First-principles data

1. ordered SnSe0.5S1.5 (space group R-3m): HSE06 calculated smallest direct gap 1.576 eV